Relaxed structures from a DFT study of Mg on Al's site at the As core of the 90° Shockley partial in AlAs (F-43m)

They can include metastable forms and reference structures, such as a clean host or a free molecule. Learned potentials proposed many of the starting structures, and made any amorphous part.

The defect in the dipole's cell (Al287As288Mg, charge -3), relaxed in r2SCAN:
576
Lattice="19.6482 -19.728 0.0167 22.0094 19.728 -0.0284 0 0 16.0645" pbc="T T T"
Al 20.3 -9.454 0.004
As 20.34 -6.992 0.008
As 27.231 -7 0.008
Al 22.659 -6.162 0.005
Al 29.541 -6.202 0.022
Al 8.612 -6.125 0.01
As 29.594 -3.757 0.029
As 8.518 -3.667 0.013
As 22.778 -3.705 0.011
Al 3.816 -2.864 0.002
Al 18.21 -2.876 0.004
Al 25.099 -2.862 -0.004
As 18.573 -0.434 -0.003
As 25.411 -0.417 0.002
Al 1.107 0.415 0.003
Al 7.932 0.403 0.034
As 28.159 2.828 -0.006
As 21.19 2.868 -0.001
Al 23.524 3.702 -0.001
Al 16.689 3.75 -0.001
As 30.651 6.073 0.022
As 16.758 6.191 0.002
As 23.638 6.166 0
Al 19.055 6.997 -0.002
Al 25.973 6.981 0.005
Al 32.989 6.973 0.007
As 19.07 9.448 -0.004
As 26.003 9.449 -0.004
Al 14.459 10.222 0.015
Al 21.371 10.279 -0.01
Al 28.335 10.27 0.002
As 14.433 12.662 0.047
As 21.327 12.737 -0.021
As 28.302 12.741 -0.014
Al 16.722 13.488 -0.014
Al 23.633 13.566 -0.02
As 3.446 -0.417 0.065
Al 30.568 3.555 0.071
Al 31.908 -3.018 0.182
Al 13.975 0.612 0.252
As 32.419 -0.617 0.658
Al 11.65 0.605 1.361
As 34.744 -0.596 1.721
Al 12.192 -6.064 1.949
As 12.258 -3.577 1.857
As 10.968 2.932 1.92
As 16.983 -16.843 1.999
Al 19.284 -16.021 2.01
As 19.174 -13.56 2.01
As 26.067 -13.524 1.989
Al 14.447 -12.75 2.01
Al 21.481 -12.74 2.011
As 14.486 -10.262 2.008
As 21.452 -10.28 2.011
As 28.339 -10.276 1.997
Al 30.656 -9.52 2.007
Al 9.831 -9.403 2.024
Al 16.814 -9.443 2.014
Al 23.757 -9.449 2.012
As 30.646 -7.093 2.013
As 16.859 -6.974 2.021
As 23.786 -6.995 2.014
As 9.84 -6.904 2.017
Al 19.195 -6.162 2.018
Al 26.096 -6.183 2.011
As 5.035 -3.671 2.019
As 19.323 -3.701 2.028
As 26.177 -3.73 2.01
Al 35.144 -3.016 1.985
Al 21.662 -2.865 2.017
Al 28.486 -2.936 2.018
Al 14.701 -2.821 1.988
As 28.724 -0.487 1.953
As 21.962 -0.413 2.024
Al 4.649 0.423 2.05
Al 17.542 0.4 2.038
Al 24.297 0.431 1.993
Al 39.355 0.437 1.968
As 4.231 2.87 1.994
As 17.766 2.86 2.008
As 24.663 2.879 2.015
Mg 34.134 3.544 1.975
Al 20.069 3.696 2.013
Al 27.039 3.676 2.014
Al 6.491 3.756 1.96
Al 13.235 3.793 1.97
As 13.296 6.228 2.002
As 20.181 6.157 2.007
As 27.135 6.151 2.016
As 34.142 6.161 1.991
Al 29.495 6.937 2.029
Al 8.715 7.014 1.956
Al 15.607 6.982 2.009
Al 22.493 6.993 2.008
As 15.616 9.422 2.017
As 29.518 9.437 2.009
As 22.526 9.457 2.001
Al 17.912 10.247 2.006
Al 24.844 10.286 2.002
As 17.875 12.696 2
As 24.814 12.752 1.992
Al 20.163 13.542 1.991
Al 27.135 13.591 1.996
As 20.052 15.995 1.974
Al 22.332 16.847 1.975
As 22.021 19.301 1.985
Al 32.939 -6.304 2.098
Al 7.359 -2.791 2.054
As 15.266 -0.426 2.066
As 31.622 2.705 2.123
As 32.896 -3.877 2.217
As 7.029 -0.342 2.176
Al 30.969 0.372 2.38
As 11.794 -0.389 3.676
Al 35.763 0.432 3.849
Al 11.202 -2.762 3.928
As 38.144 -0.431 3.901
Al 27.68 0.4 3.943
Al 9.866 3.785 3.949
As 20.451 -16.852 4.016
Al 22.746 -16.025 4.022
As 15.675 -13.572 4.005
As 22.632 -13.568 4.019
Al 17.993 -12.748 4.014
Al 24.928 -12.742 4.014
As 10.982 -10.253 4.04
As 17.981 -10.281 4.017
As 24.886 -10.292 4.017
Al 20.3 -9.459 4.019
Al 27.19 -9.493 4.01
Al 13.313 -9.403 4.007
As 27.184 -7.058 4.019
As 20.343 -6.998 4.021
As 13.337 -6.908 3.992
Al 29.503 -6.339 4.021
Al 22.66 -6.164 4.021
Al 15.697 -6.126 4.028
Al 8.686 -6.007 4.029
As 29.48 -3.927 4.01
As 36.289 -3.775 4.01
As 15.798 -3.658 4.041
As 22.78 -3.707 4.024
As 8.715 -3.489 4.035
Al 3.799 -2.875 4.019
Al 18.182 -2.859 4.035
Al 25.1 -2.879 4.018
As 3.459 -0.422 4.016
As 25.368 -0.424 4.014
Al 1.139 0.422 3.998
Al 14.09 0.388 4.042
As 35.508 2.838 4.034
As 14.323 2.861 3.965
As 21.195 2.872 4.025
As 7.565 3.014 3.995
Al 16.624 3.677 4.007
Al 23.525 3.711 4.022
Al 37.792 3.68 3.99
As 16.726 6.134 4.013
As 9.858 6.229 3.96
As 23.646 6.177 4.018
Al 12.157 7.014 4.007
Al 19.03 6.964 4.014
Al 25.981 7 4.017
Al 32.999 6.978 3.985
As 12.152 9.447 4.015
As 19.059 9.419 4.009
As 26.024 9.475 4.01
Al 14.469 10.2 4.032
Al 21.361 10.262 4.01
Al 28.36 10.315 4.008
As 21.323 12.721 3.999
As 28.363 12.806 3.999
Al 16.725 13.502 4.009
Al 23.626 13.555 3.998
As 23.507 16.012 3.986
Al 18.886 16.849 3.966
As 18.552 -0.416 4.098
Al 20.887 0.419 4.059
As 28.159 2.836 4.06
Al 30.578 3.595 4.108
As 30.652 6.097 4.061
As 14.456 12.629 4.061
Al 31.7 -3.053 4.214
Al 8.047 0.614 4.271
As 31.166 -0.64 4.715
Al 10.367 0.603 5.382
As 28.892 -0.62 5.813
As 34.836 -0.501 5.854
Al 39.307 0.42 5.924
As 10.98 2.936 5.936
As 16.989 -16.852 6.021
Al 19.292 -16.029 6.03
As 19.169 -13.566 6.025
As 26.064 -13.524 6.037
Al 14.506 -12.739 6.013
Al 21.478 -12.746 6.028
As 14.49 -10.259 6.012
As 21.447 -10.285 6.03
As 28.339 -10.277 6.02
Al 23.752 -9.456 6.024
Al 30.65 -9.503 6.043
Al 9.828 -9.394 6.04
Al 16.823 -9.448 6.023
As 16.869 -6.983 6.022
As 23.778 -7.003 6.031
As 9.839 -6.9 6.039
Al 19.204 -6.166 6.03
Al 26.091 -6.208 6.031
Al 12.19 -6.063 6.021
As 26.159 -3.759 6.033
As 5.012 -3.704 6.02
As 19.34 -3.707 6.031
As 12.248 -3.573 6.024
Al 28.476 -3.037 6.015
Al 35.126 -2.954 6
Al 21.681 -2.869 6.038
Al 7.323 -2.809 6.028
As 22.023 -0.421 6.049
Al 24.345 0.434 6.042
As 4.221 2.875 6.022
As 17.739 2.86 6.026
As 24.655 2.886 6.04
Al 13.266 3.726 5.982
Al 20.056 3.689 6.029
Al 27.011 3.697 6.04
Al 34.304 3.668 6.013
Al 6.49 3.755 6.029
As 13.29 6.177 6.003
As 20.173 6.152 6.026
As 27.13 6.167 6.032
As 34.193 6.15 6.001
Al 8.717 7.008 5.981
Al 15.598 6.958 6.022
Al 22.488 6.985 6.026
Al 29.482 6.978 6.037
As 15.618 9.398 6.032
As 22.521 9.448 6.02
As 29.51 9.465 6.025
Al 17.912 10.234 6.015
Al 24.84 10.274 6.018
As 17.883 12.681 6.005
As 24.804 12.737 6.008
Al 20.162 13.55 6.002
Al 27.124 13.567 6.004
As 20.047 16.01 5.979
Al 22.331 16.855 5.989
As 22.016 19.313 5.968
As 30.641 -7.071 6.052
Al 32.948 -6.313 6.077
As 32.913 -3.885 6.131
Al 14.662 -2.798 6.069
As 6.754 -0.41 6.103
Al 4.481 0.414 6.063
Al 17.369 0.413 6.092
As 31.948 2.83 6.113
As 14.983 -0.35 6.195
Al 32.609 0.437 6.354
As 10.224 -0.405 7.681
Al 35.949 0.38 7.838
Al 10.837 -2.786 7.937
As 20.445 -16.856 8.041
Al 22.737 -16.024 8.044
As 15.677 -13.569 8.031
As 22.634 -13.561 8.038
Al 18 -12.745 8.036
Al 24.922 -12.697 8.032
As 10.99 -10.27 8.046
As 17.979 -10.276 8.037
As 24.9 -10.249 8.035
Al 20.301 -9.454 8.039
Al 13.325 -9.438 8.026
Al 27.211 -9.448 8.028
As 13.368 -6.958 8.007
As 20.346 -6.99 8.043
As 27.233 -6.998 8.041
Al 15.719 -6.154 8.034
Al 22.669 -6.158 8.044
Al 8.611 -6.124 8.049
As 36.287 -3.807 7.989
As 8.518 -3.666 8.05
As 15.854 -3.695 8.033
As 22.805 -3.696 8.047
Al 3.814 -2.864 8.038
Al 18.217 -2.874 8.045
Al 25.137 -2.862 8.049
As 18.586 -0.431 8.041
As 25.564 -0.417 7.98
As 38.268 -0.438 7.958
Al 1.1 0.414 8.043
Al 20.912 0.415 8.046
Al 27.96 0.411 7.981
As 35.47 2.819 8.026
As 7.632 2.879 8.009
As 21.19 2.87 8.042
As 28.243 2.86 8.009
As 14.401 3.013 8.018
Al 37.791 3.687 8.002
Al 9.884 3.769 7.951
Al 16.685 3.754 8.035
As 30.652 6.123 8.042
As 9.854 6.212 7.985
As 16.755 6.194 8.038
As 23.639 6.167 8.039
Al 12.159 6.987 8.013
Al 19.052 7.001 8.033
Al 25.975 6.98 8.044
Al 32.998 6.958 8.015
As 12.152 9.424 8.027
As 26.002 9.448 8.033
As 19.068 9.452 8.031
Al 14.466 10.193 8.038
Al 21.369 10.283 8.025
Al 28.332 10.272 8.038
As 21.325 12.741 8.016
As 28.301 12.742 8.022
Al 16.725 13.479 8.007
Al 23.631 13.567 8.015
As 23.515 16.026 8.002
Al 18.884 16.829 7.987
Al 29.546 -6.208 8.059
As 29.605 -3.751 8.056
As 3.441 -0.417 8.102
Al 7.934 0.404 8.069
Al 30.649 3.635 8.079
Al 23.523 3.705 8.05
As 14.447 12.623 8.058
Al 31.933 -3.03 8.189
Al 13.97 0.615 8.29
As 32.479 -0.625 8.574
Al 11.649 0.607 9.395
As 34.779 -0.632 9.72
As 12.258 -3.58 9.891
As 16.974 -16.855 10.034
Al 19.282 -16.024 10.044
As 19.173 -13.563 10.044
As 26.068 -13.521 10.023
Al 14.473 -12.781 10.045
Al 21.482 -12.738 10.045
As 14.476 -10.289 10.042
As 21.456 -10.277 10.045
As 28.336 -10.271 10.034
Al 16.811 -9.458 10.048
Al 30.646 -9.504 10.049
Al 23.764 -9.439 10.047
As 23.804 -6.984 10.049
Al 12.192 -6.068 9.984
Al 35.14 -3.055 10.008
Al 14.701 -2.822 10.021
As 22.054 -0.412 10.046
Al 24.433 0.413 10.03
Al 39.299 0.415 10.006
As 4.239 2.871 10.027
As 10.967 2.933 9.954
As 17.763 2.864 10.043
As 24.703 2.871 10.04
Al 34.18 3.561 10.026
Al 20.065 3.702 10.049
Al 6.496 3.759 9.993
Al 13.233 3.794 10.004
As 27.149 6.136 10.044
As 34.148 6.073 10.021
As 13.296 6.229 10.038
As 20.179 6.162 10.042
Al 8.715 7.019 9.992
Al 15.606 6.984 10.045
Al 22.492 6.996 10.044
As 29.518 9.439 10.045
As 22.523 9.459 10.036
Al 17.908 10.253 10.039
Al 24.842 10.287 10.037
As 17.866 12.703 10.034
As 24.811 12.753 10.026
Al 20.153 13.551 10.023
Al 27.133 13.59 10.031
As 20.034 16.006 10.006
Al 22.318 16.849 10.007
As 21.984 19.302 10.01
Al 9.833 -9.412 10.062
As 30.634 -7.074 10.064
As 16.86 -6.984 10.054
As 9.842 -6.912 10.051
Al 32.949 -6.353 10.097
Al 19.2 -6.163 10.053
Al 26.116 -6.159 10.051
As 5.033 -3.672 10.053
As 19.343 -3.7 10.061
As 26.231 -3.704 10.056
Al 21.691 -2.86 10.057
Al 28.554 -2.896 10.081
Al 7.357 -2.789 10.088
As 15.266 -0.426 10.098
As 28.863 -0.445 10.051
Al 4.647 0.424 10.083
Al 17.54 0.403 10.071
As 31.752 2.8 10.117
Al 27.084 3.655 10.061
Al 29.5 6.944 10.073
As 15.614 9.424 10.056
As 32.917 -3.956 10.182
As 7.027 -0.34 10.21
Al 31.156 0.391 10.336
As 11.792 -0.39 11.708
Al 35.614 0.335 11.906
As 20.46 -16.852 12.041
As 15.665 -13.596 12.05
Al 24.934 -12.727 12.047
Al 27.204 -9.455 12.046
Al 13.314 -9.416 12.044
As 13.337 -6.919 12.023
Al 11.2 -2.762 11.959
As 3.447 -0.422 12.043
As 38.088 -0.423 11.951
Al 1.122 0.418 12.023
As 35.42 2.805 12
As 14.322 2.861 11.997
As 21.205 2.87 12.047
As 7.567 3.016 12.029
Al 16.62 3.682 12.041
Al 23.541 3.701 12.044
Al 37.76 3.654 12.008
Al 9.867 3.788 11.983
As 9.859 6.233 11.993
As 23.653 6.17 12.043
Al 12.156 7.021 12.04
Al 19.027 6.97 12.047
Al 25.989 6.992 12.046
As 19.055 9.426 12.043
As 12.151 9.454 12.048
As 26.025 9.469 12.039
Al 21.356 10.267 12.042
Al 28.359 10.31 12.046
As 21.315 12.726 12.03
As 28.362 12.803 12.032
Al 16.713 13.51 12.046
Al 23.62 13.557 12.03
As 23.499 16.014 12.016
Al 18.865 16.866 12.003
Al 22.753 -16.02 12.051
As 22.638 -13.561 12.051
Al 17.989 -12.76 12.052
As 10.992 -10.288 12.061
As 17.978 -10.29 12.051
As 24.901 -10.272 12.051
Al 20.3 -9.46 12.053
As 20.353 -6.997 12.054
As 27.219 -7.011 12.058
Al 22.673 -6.155 12.057
Al 29.525 -6.218 12.071
Al 15.696 -6.131 12.059
Al 8.684 -6.008 12.059
As 29.562 -3.788 12.098
As 36.272 -3.771 12.056
As 15.801 -3.662 12.07
As 22.815 -3.698 12.058
As 8.713 -3.49 12.066
Al 3.792 -2.874 12.05
Al 18.186 -2.859 12.06
Al 25.146 -2.858 12.076
As 32.266 -0.62 12.149
As 18.571 -0.416 12.115
As 25.502 -0.416 12.063
Al 14.088 0.388 12.071
Al 20.915 0.414 12.064
As 28.224 2.827 12.089
As 16.724 6.14 12.051
As 30.655 6.088 12.099
Al 32.997 6.934 12.051
Al 14.467 10.212 12.071
As 14.444 12.639 12.1
Al 31.843 -2.962 12.159
Al 27.888 0.355 12.18
Al 30.636 3.586 12.167
Al 8.048 0.616 12.302
Al 10.367 0.604 13.414
As 16.987 -16.859 14.029
Al 19.288 -16.031 14.043
As 14.485 -10.272 14.047
As 5.01 -3.704 14.049
As 34.879 -0.487 14.048
Al 24.348 0.42 14.046
Al 39.294 0.408 13.954
As 10.981 2.937 13.969
Al 13.267 3.727 14.014
As 13.292 6.178 14.032
Al 8.718 7.016 14.011
As 22.521 9.446 14.046
Al 24.841 10.272 14.046
As 17.874 12.688 14.043
As 24.803 12.736 14.036
Al 20.155 13.554 14.035
Al 27.123 13.567 14.034
As 20.037 16.012 14.01
Al 22.322 16.856 14.021
As 22.011 19.313 14
As 19.169 -13.566 14.06
As 26.066 -13.519 14.068
Al 14.492 -12.757 14.063
Al 21.479 -12.741 14.06
As 21.454 -10.279 14.061
As 28.343 -10.268 14.051
Al 16.817 -9.455 14.057
Al 30.65 -9.481 14.07
Al 9.827 -9.4 14.061
Al 23.761 -9.44 14.056
As 16.866 -6.988 14.053
As 23.799 -6.986 14.065
As 30.643 -7.049 14.08
As 9.838 -6.905 14.06
Al 32.943 -6.268 14.12
Al 19.202 -6.168 14.058
Al 26.112 -6.159 14.067
Al 12.188 -6.065 14.05
As 19.338 -3.71 14.055
As 26.231 -3.713 14.082
As 12.248 -3.575 14.052
Al 21.679 -2.871 14.058
Al 35.126 -2.926 14.061
Al 7.321 -2.809 14.057
Al 14.662 -2.799 14.096
Al 28.529 -2.809 14.092
As 29.11 -0.459 14.115
As 6.752 -0.409 14.131
As 22.021 -0.424 14.061
Al 4.478 0.414 14.088
Al 17.373 0.411 14.107
As 4.222 2.877 14.052
As 17.742 2.858 14.052
As 24.667 2.877 14.056
Al 34.273 3.614 14.065
Al 20.06 3.686 14.05
Al 27.029 3.692 14.062
Al 6.491 3.759 14.061
As 34.182 6.113 14.058
As 20.175 6.15 14.052
As 27.133 6.164 14.06
Al 15.596 6.969 14.059
Al 22.491 6.982 14.05
Al 29.489 6.959 14.09
As 15.612 9.413 14.075
As 29.513 9.451 14.057
Al 17.909 10.241 14.051
As 32.904 -3.846 14.174
As 14.986 -0.352 14.219
As 31.916 2.762 14.179
Al 32.472 0.319 14.33
As 10.223 -0.405 15.712
Al 27.774 0.364 15.934
Al 36.027 0.413 15.936
As 13.365 -6.957 16.036
As 36.287 -3.803 16.042
Al 10.838 -2.786 15.966
As 38.318 -0.448 16.022
As 35.546 2.806 15.997
As 7.631 2.88 16.04
As 14.403 3.011 16.048
Al 37.801 3.692 16.011
Al 9.884 3.77 15.982
As 9.856 6.213 16.013
Al 12.162 6.989 16.04
As 12.155 9.426 16.047
As 23.517 16.024 16.029
Al 18.89 16.824 16.032
As 20.438 -16.855 16.064
Al 22.731 -16.025 16.071
As 15.679 -13.562 16.074
As 22.634 -13.562 16.068
Al 17.995 -12.741 16.07
Al 24.921 -12.697 16.062
As 10.977 -10.255 16.065
As 17.98 -10.273 16.069
As 24.9 -10.249 16.066
Al 13.318 -9.436 16.059
Al 27.21 -9.447 16.059
Al 15.715 -6.153 16.063
As 15.849 -3.695 16.061
Al 20.893 0.416 16.054
